Simulation summary

Crystal & System & Theory & Remark & Result \\
\hline
amorphous InGaZnO4 with 6.9 OH per nm² & Si atom (in Cl5Si2; bonded to 3 Cl and Si) of reacted Si2Cl6 (split into Cl5Si2 (on O) and Cl (on Ga)), coverage 0.86 per nm² & PBEsol ΔSCF on r2SCAN+rVV10 geometries & not checked against measurements; one small patch, and a learned potential made the glass; the surface is metastable, as it has a lower form; other products may be lower & Si 2p3/2 BE shift (reference: Si attached to Si and 3 Cl in Si2Cl6 vapor) -1.40 eV \\
SiO2(101) (α-cristobalite, single SiOH: 4.9 nm⁻²) & Si atom (in SiH3; bonded to 3 H, and to O of the surface) of the adsorbed product of the step O-H* + Si2H6 → O-SiH3* + SiH4, 0.61 nm⁻² coverage & r2SCAN ΔSCF on r2SCAN+rVV10 geometries & not checked against measurements; the product may have lower forms & Si 2p3/2 BE shift (reference: Si attached to Si and 3 H in Si2H6 vapor) 0.81 eV; Si 2p3/2 BE shift due to initial-state effects (ref. Si bound to 3 H and Si in Si2H6 vapour) 0.98 eV; core-hole screening contribution to the Si 2p3/2 binding energy shift with respect to Si bound to 3 H and another Si in gaseous Si2H6 -0.17 eV \\